First-principles data

| compound | system | functional | remark | ΔE_des for removal of both gas-phase products [eV] |
|---|---|---|---|---|
| hydroxylated monoclinic ZrO2(-111) with terminal OH at 2.3, bridging OH at 2.3 and H2O at 2.3 per nm² | etch step *Zr + *OH + HF(g) + NH3(g) → *Zr-F + H2O(g) + NH3(g) (HF turning OH into H2O, with NH3 as the proton's relay), A_cell = 1.33 nm² | r2SCAN+rVV10 | not checked against measurements; a better way to the gas may need less; the product is barely a minimum | 1.86 |